compound & symmetry & system & functional & electronic density of states near the Fermi level (within about 0.2 eV) [states/eV per atom] & Fermi-surface average of v$_F$ [10⁵ m/s] & E(ε) − E(0) [meV per atom] & average of the two in-plane principal stresses (tension taken as positive) [GPa] \\
\hline
VW3 & Cmmm & +0.8% biaxial strain in the (010) plane & r²SCAN & 0.475 & 5.892 & 2.690 & 3.429 \\